DFT results

We ran optB88-vdW//rev-vdW-DF2 on Br loss from adsorbed MoO2Br2 to give MoO2Br* and Br* on β-Mo2N(001) with Mo/N termination (remark: this method puts whole depositions too far uphill) and found that its reaction energy (each species adsorbed separately) is 0.11 eV.
We ran r²SCAN on 4H-SiC (P63mc) with Ga on 0.781% of the Si sites (3.8×10²⁰ cm⁻³) (periodic array of neutral dopants, site beside 4 C (hexagonal), at the undoped r2SCAN lattice, site symmetry 3m) (remark: not checked against measurements; another form is close in energy, and other methods may prefer it) and found that its change from spin-orbit coupling in the Fermi level's depth in the band (undoped host with as many holes in rigid bands) is 0.004 eV.
We ran r²SCAN on an O atom (bonded to 3 In and 1 Zn; 3.01 Å from the defect) at an O vacancy (charge 0; the missing O was bonded to 3 In; nearest metals In at 1.5 Å, In at 1.9 Å, In at 2.6 Å, In at 3.0 Å and In at 3.5 Å) in a-In–Ga–Zn–O with cation ratio In:Ga:Zn = 10:1:1 (remark: such values missed their lab check; a learned potential made the glass) and found that its quadrupole coupling C_Q of ¹⁷O is -1.84 MHz and its field-gradient asymmetry η is 0.68.
We ran HSE06 on the Sb(N) defect in beta-N4Si3 (charge -3, spin 1/2, on the N site with 3 Si at a mean 1.74 Å, about C1 symmetry, nucleus: N with 3 Si at 1.71 to 1.82 Å, 4.61 Å from the atom with the most spin) (remark: this charge is never the stable one) and found that its net p spin on the atom (in its PAW sphere) is 0.014 electrons.
We ran r²SCAN on the (10-12)[1-210] symmetric tilt grain boundary in hcp Ru (pulled along its normal at 0 K with the lateral lattice held, 32-site bicrystal 2.7 Å across at its narrowest with boundaries 13 Å apart, 450 eV cutoff) (remark: not checked against measurements; usually a few % past an instability) and found that its ideal tensile strength (the highest normal stress) is 37.2 GPa.
We ran optB88-vdW//rev-vdW-DF2 on C–C bond cleavage in C2* to give 2 C* on Co(0001) (remark: the same calculation in rev-vdW-DF2 missed its lab check) and found that its activation barrier from the adsorbed reactant is 1.49 eV.
When an O atom (bonded to 2 Ga and 2 Zn; to 2 Ga and 1 Zn without the defect; 3.63 Å from the defect) at interstitial H (charge -1; as a hydroxyl; nearest metals Zn at 2.3 Å, In at 2.4 Å, Zn at 2.4 Å, Zn at 2.5 Å and Zn at 2.8 Å) in amorphous-phase InGaZnO4 is calculated with r²SCAN (remark: such values missed their lab check; a learned potential made the glass; it may ionize in a larger cell; metals trap two of the electrons, and in HSE06 such forms are almost never as stable as charge +1; includes a lasting rearrangement of the glass), the quadrupole coupling C_Q of ¹⁷O is 5.05 MHz and the field-gradient asymmetry η is 0.10.
When N at a vacancy trap on the Al sublattice of AlNi (space group #221) (N adjacent to 2 Ni and 3 Al, one Ni_Al antisite formed by Ni vacating its own site, E_f(vacancy) included, N source: NH3 (releasing H2), reference state for removed Al: pure element) is calculated with RPBE on rescaled r²SCAN geometries (remark: not checked against measurements), the solution energy (without zero-point energy) is 3.66 eV and the solution energy (with zero-point energy from r2SCAN) is 3.26 eV.
We ran r²SCAN ΔSCF on r²SCAN+rVV10 geometries on a Cl atom (bonded to Zr; Cl-Zr 2.41 Å; one of 2 alike) of intact adsorbed ZrCl4 on amorphous SiO2 with 4.1 Si-CH3 groups/nm² (adsorption density 0.69 nm⁻²) (remark: not checked against measurements; one small patch, and a learned potential made the glass; at best metastable, as a reacted form is lower) and found that its core-level Cl 2p3/2 binding-energy shift (relative to Cl bonded to Zr in gaseous ZrCl4) is -2.81 eV, its initial-state part of the Cl 2p3/2 shift (relative to Cl bonded to Zr in gaseous ZrCl4) is -2.02 eV and its final-state (screening) part of the Cl 2p3/2 shift (relative to Cl bonded to Zr in gaseous ZrCl4) is -0.79 eV.
When the surface reaction HCOOH(ads) + Cl(ads) → HCOO(ads) + HCl(ads) on Ir(111) is calculated with r²SCAN+rVV10//rev-vdW-DF2 (remark: the same calculation in rev-vdW-DF2 missed its lab check; the top lies below the separated reactants or products), the activation barrier from the separately adsorbed reactants is 0.34 eV.
When L12 NbRu3 is calculated with RPBE + Boltzmann transport with electron-phonon scattering (remark: the same calculation in r2SCAN missed its lab check on Hall coefficients for a constant mean free path), the ordinary weak-field Hall coefficient at 295 K (negative if electron-like) is 2.19 ×10⁻¹⁰ m³/C and the phonon-limited Hall mobility at 295 K is 16 cm²/(V s).
We ran r²SCAN on N(O)-H(i) in α-Al2O3 (lowest-energy configuration for each charge state) (remark: not checked against measurements) and found that its relaxation volume (charge 0) is 3.5 Å³, its slope of the formation energy with tensile biaxial strain in the (001) plane (charge 0) is -68 meV/%, its slope of the formation energy with tensile strain under uniaxial stress along [100] (charge 0, minimum over orientations) is -35 meV/% and its slope of the formation energy with tensile strain under uniaxial stress along [100] (charge 0, maximum over orientations) is -17 meV/%.
We ran PBE0-D3(BJ)//ωB97X-D3(BJ) on the product complex of the gas-phase ligand exchange Pt(CH3)2(cod) + AlH3 → PtH(CH3)(cod) + AlH2(CH3) (singlet; cod: 1,5-cyclooctadiene) (remark: not checked against measurements) and found that its enthalpy at 298 K relative to the separated reactants is -153.0 kJ/mol.
We ran ωB97M-V//ωB97X-D3(BJ) on gaseous NiCl2(SMe2) (name: dichloro(dimethyl sulfide)nickel) (remark: not checked against measurements; a ground state's spin is unsure; spin-contaminated) and found that its adiabatic ionization energy is 9.31 eV.
When tricarbonyl(trimethylenemethane)ruthenium adsorbed on a full inhibitor layer of butylphosphonic acid (bound by BuPO3H2 + OH* → PC4H10O3* + H2O; 3.3 per nm²) on amorphous HfO2 with 6.7 OH/nm² (slab cell with a surface area of 1.19 nm²) is calculated with transition-state theory on ωB97M-V//r²SCAN+rVV10 (remark: not checked against measurements; one patch of a glass that a learned potential made; with estimated vibrations), the Arrhenius activation energy of molecular desorption (250 °C) is 0.52 eV, the log10 of the rate constant of molecular desorption in s⁻¹ (150 °C) is 11.3 and the log10 of the rate constant of molecular desorption in s⁻¹ (250 °C) is 12.5.
When NF3 adsorbed on Si(100)-(2×1), with one OH and one H on each dimer, and every OH on the same side of the row (coverage 0.85 per nm², reacted: split into N (on Si) and 3 × F (on Si), 3 F-N bonds opened) is calculated with HSE06-D3//r²SCAN+rVV10 (remark: not checked against measurements; other products may be lower), the reactive adsorption energy from the gas (negative if exothermic) is -9.97 eV.